formula & space group & system & functional & total magnetic moment per atom [μ_B/atom] \\
\hline
Ni2H & P-3m1 & (10-11) surface, 9.6 Å film & MVS & 0.39 \\